First-principles data

| Formula | Space group | Theory | Remark | Result |
|---|---|---|---|---|
| PbCd4Te5 | No. 44 | PBEsol+D3(BJ) | - | theoretical Eg (direct) 1.367 eV |
| TlVBr6 | No. 216 | GW (G0W0 from r²SCAN) | - | theoretical Eg (direct) 1.710 eV; median photon energy of the optical transitions 4.126 eV |
| In2GaPAs2 | I-4m2 | DFT-PBEsol | doubtful: the gap is so narrow that the bands may be crossed or inverted | theoretical Eg (direct) 0.042 eV |
| Sr3HfMn2O9 | No. 164 | SCAN0 | - | theoretical Eg (direct) 4.404 eV; largest atomic spin magnetic moment 2.858 μ_B |